Computed values

| formula | case | functional | nearest-neighbor C-Ru distance (shortest) [Å] | C solute Bader net charge [e] | segregation-induced normal expansion of the grain boundary, relative to the undecorated boundary [Å] |
|---|---|---|---|---|---|
| C at the Σ7 (21-30)[0001] symmetric tilt grain boundary in hcp Ru | solute in interstitial positions, 1.64 per nm² of boundary area | r2SCAN meta-GGA | 1.99 | -0.79 | 0.07 |